{"formula": "CaAgZn10", "sg": "Pmmm", "xc": "r²SCAN", "interband ε2 (0.5 eV)": 117, "interband ε2 (0.75 eV)": 62, "interband ε2 (1 eV)": 39, "interband ε2 (1.25 eV)": 34, "interband ε2 (1.5 eV)": 30, "interband ε2 (2 eV)": 25}
{"formula": "orthorhombic Pd6Cu2Ga", "sg": "Fmmm, no. 69", "xc": "r²SCAN", "interband ε2 (3 eV)": 9.7, "interband ε2 (5 eV)": 5.5}